| Compound | Space group | Case | Method | Density of states within about 0.4 eV of the Fermi level [states/eV per atom] |
|---|---|---|---|---|
| trigonal C1 Ga1 N1 Ti3 | P-3m1 | neutral V_Ti (next to 6 N), 48-atom supercell | HSE12s | 0.281 |
| orthorhombic platinum boride (Pt3B) | P222_1 | - | r²SCAN+SOC | 0.461 |